formula, space group, functional, atomic volume [Å3/atom]
La2Au2CuPt3, Cm, DFT-r2SCAN, 20.5
1T-SiTe2, P-3m1, rVV10, 28.7
Bi2 Po1 Se2, "R3m, No. 160", rVV10, 32.4
Cr3 Mo1 Nb2, "R-3m, No. 166", DFT-r2SCAN, 14.6
ordered Cd0.5Zn0.5Te0.375S0.625, "Cm, No. 8", DFT-PBEsol, 25.1
Ge2 Ru2 Zr1, "I4/mmm, No. 139", HISS, 16.2
Ir1 O4 Ti1, "I4_1md, No. 109", DFT-r2SCAN, 10.6
Ge4 La2 Ni3 Pt1, "P-4m2, No. 115", DFT-HSE06, 17.5